{"compound": "α-cristobalite SiO₂(101) with a single-silanol density of 4.9 nm⁻²", "system": "band of the Si-O stretch of OH bonded to Si (mixed with the bend of OH bonded to Si; motion of the slab's own bonds; 6 modes per cell) at the reacting site before the step Ru(chd)(CO)3 → Ru(chd)(CO)2* + CO (chd = 1,3-cyclohexadiene), in-plane cell area of 1.6 nm²", "method": "DFT-PBEsol", "remark": "such values missed their lab check in r2SCAN+rVV10", "intensity-weighted mean harmonic frequency [cm-1]": 905}
{"compound": "otherwise hydrogen-covered silicon (110) face", "system": "band of the symmetric C-H stretch of CH3 bonded to Ga (mixed with the symmetric C-H stretch of CH3 bonded to Si; 2 modes per cell) at the reacting site after the step Ga(CH3)3(g) → Ga(CH3)2* + CH3* (at two bonded surface atoms (bare Si and bare Si)), in-plane cell area of 1.3 nm²", "method": "r2SCAN+rVV10", "remark": "the product may have lower forms", "intensity-weighted mean harmonic frequency [cm-1]": 3012, "fundamental frequency in the Morse oscillator model [cm-1]": 2884, "ν̃_harm with H replaced by ²H [cm-1]": 2160}